Simulation summary

orthorhombic Cu4Mn7O16 [C222_1, #20]
functional: r2SCAN meta-GGA
mass per unit volume: 5.38 g cm⁻³
formation energy with respect to competing phases: 4 meV per atom
E_coh per atom: 4.78 eV per atom

orthorhombic NiZnGe [Pnma, #62]
functional: r2SCAN meta-GGA
V/N: 14.2 A^3/atom